Compound	Symmetry	Theory	Result
RbY(SeO3)2	Pnma	r2SCAN	hole mass (along a) 1.5 m_e; hole mass (along c) 2.9 m_e; hole mass (along b) 6.8 m_e
CaF6Hf	Cmme, No. 67	r2SCAN	hole mass (along a) 2.2 m_e; hole mass (along c) 3.7 m_e; hole mass (along b) 6.5 m_e
C7H7BF3KO	Pca21	r2SCAN+rVV10	hole mass (along c) 30 m_e
F12Sb2Xe	P2_1, No. 4	r2SCAN+rVV10	hole mass (along b) 28 m_e
AlInS3	P2_1/m, No. 11	r2SCAN+rVV10	hole mass (at 3° from c) 0.91 m_e; hole mass (along b) 3.4 m_e; hole mass (at 3° from the normal to the bc plane) 4.8 m_e
RbGd(SO4)2·H2O	P2_1/c, No. 14	r2SCAN	hole mass (along b) 25 m_e; hole mass (at 7° from [101]) 27 m_e; hole mass (at 8° from [10−1]) 49 m_e
Cs2V2O6·H2O	Pbcm	r2SCAN	hole mass (along a) 6.2 m_e; hole mass (along c) 36 m_e
MgMnO6V2	Cm, No. 8	r2SCAN+U	hole mass (at 2° from c) 2.0 m_e; hole mass (along b) 46 m_e